First-principles data

According to HSE06 ΔSCF on r2SCAN+rVV10 geometries, a surface Hf atom (bonded to 6 O, and to Si of the adsorbate; 1.3 Å below the adsorbate-free surface's top heavy atom) beside reacted Si2H6 (split into SiH3 (on O) and SiH3 (on Hf)) on bare monoclinic HfO2(-111) (coverage 0.76 per nm²) (remark: its lab check passed, but had no case like this; other products may be lower; less sure for a transition metal in a compound) has a core-level Hf 4f7/2 binding-energy shift (relative to the substrate's own line) of -0.27 eV.